## the reaction Ni(CO)4* → Ni(CO)3* + CO* on Al/Ni-terminated NiAl(110) precovered with 6.4 CO per nm², 0.94 nm² cell
rev-vdW-DF2 results
Ni-C bond length in the transition state (breaking bond): 2.13 Å
imaginary frequency of the transition state (magnitude, rigid slab): 82 cm-1
net Bader charge of the adsorbate at the transition state: -0.88 e
ΔZPE‡ (forward): -0.04 eV